Computed values

Formula, Case, Method, Remark, Charge-state transition level (-/0) under the CBM [eV], Charge-state transition level (2-/-) under the CBM [eV], Charge-state transition level (-/0) referenced to the VBM [eV], Charge-state transition level (2-/-) referenced to the VBM [eV]
interstitial O in amorphous InGaZnO4 of low density (4.75 g/cm³), "at a site where it rests at charge 0 as a peroxide ion, with O bonded to Zn at 1.96 Å, Ga at 2.13 Å, and O bonded to Zn at 2.02 Å, In at 2.16 Å", HSE, "a learned potential made the glass; not checked against measurements, and a related check on crystals missed; a single hole may be bound too weakly; one site in one model", 1.07, 0.84, 1.64, 1.87